monoclinic barium americate (space group C2/c)
functional: r²SCAN
5p orbital population per Ba atom (occupied states): 5.9
occupied Ba 5p band center relative to the valence band maximum: -12.19 eV
6d orbital population per Am atom (occupied states): 1.4
occupied Am 6d band center relative to the valence band maximum: -3.72 eV
5f orbital population per Am atom (occupied states): 5.9
occupied Am 5f band center relative to the valence band maximum: -1.25 eV

triclinic N₂OSrW (space group P1)
functional: r²SCAN
5d orbital population per W atom (occupied states): 3.4
occupied W 5d band center relative to the valence band maximum: -4.54 eV
2p orbital population per O atom (occupied states): 5.1
occupied O 2p band center relative to the valence band maximum: -3.54 eV
2p orbital population per N atom (occupied states): 4.2
occupied N 2p band center relative to the valence band maximum: -3.04 eV

triclinic CsF₈H₂W (space group P-1)
functional: r2SCAN+U
2p orbital population per F atom (occupied states): 5.6
occupied F 2p band center relative to the valence band maximum: -5.08 eV

tetragonal Ba₂Cu₄Sb₃Sn (space group P-4m2)
functional: r²SCAN
5p orbital population per Ba atom (occupied states): 6.0
barium 5p band centre (filled states only, Fermi level at zero): -13.49 eV
3d orbital population per Cu atom (occupied states): 9.8
copper 3d band centre (filled states only, Fermi level at zero): -2.94 eV
5s orbital population per Sn atom (occupied states): 1.7
tin 5s band centre (filled states only, Fermi level at zero): -6.98 eV

monoclinic BiPSc₄Se₂ (space group P2/m)
functional: r²SCAN
3p orbital population per P atom (occupied states): 4.1
phosphorus 3p band centre (filled states only, Fermi level at zero): -3.54 eV
4p orbital population per Se atom (occupied states): 4.8
selenium 4p band centre (filled states only, Fermi level at zero): -4.75 eV

hexagonal CuGeHf (space group P6₃/mmc)
functional: r²SCAN
4p orbital population per Ge atom (occupied states): 3.3
germanium 4p band centre (filled states only, Fermi level at zero): -3.83 eV

tetragonal Ni₃PdSi₄Y₂ (space group P-4m2)
functional: r²SCAN
3p orbital population per Si atom (occupied states): 3.0
silicon 3p band centre (filled states only, Fermi level at zero): -3.67 eV

monoclinic C₄H₈N₁₀O₆ (space group P2₁/c)
functional: r2SCAN+rVV10
2p orbital population per N atom (occupied states): 3.0
occupied N 2p band center relative to the valence band maximum: -5.32 eV

monoclinic CuKNaO₇P₂ (space group P2₁/c)
functional: r2SCAN+U
2p orbital population per O atom (occupied states): 5.1
occupied O 2p band center relative to the valence band maximum: -2.79 eV

tetragonal Ga₃HfPt₄Y₂ (space group P-4m2)
functional: r²SCAN
4s orbital population per Ga atom (occupied states): 1.2
gallium 4s band centre (filled states only, Fermi level at zero): -7.29 eV
4p orbital population per Ga atom (occupied states): 2.4
gallium 4p band centre (filled states only, Fermi level at zero): -3.47 eV

tetragonal Ag₂Al₂La (space group P4/nmm)
functional: r²SCAN
5d orbital population per La atom (occupied states): 2.2
lanthanum 5d band centre (filled states only, Fermi level at zero): -1.91 eV
4f orbital population per La atom (occupied states): 0.1
lanthanum 4f band centre (filled states only, Fermi level at zero): -1.56 eV
4d orbital population per Ag atom (occupied states): 9.7
silver 4d band centre (filled states only, Fermi level at zero): -5.44 eV

orthorhombic F₆FeTl₂Zn (space group Immm)
functional: r2SCAN+U
6s orbital population per Tl atom (occupied states): 1.9
occupied Tl 6s band center relative to the valence band maximum: -3.50 eV
6p orbital population per Tl atom (occupied states): 0.5
occupied Tl 6p band center relative to the valence band maximum: -5.06 eV
3d orbital population per Zn atom (occupied states): 10
occupied Zn 3d band center relative to the valence band maximum: -5.44 eV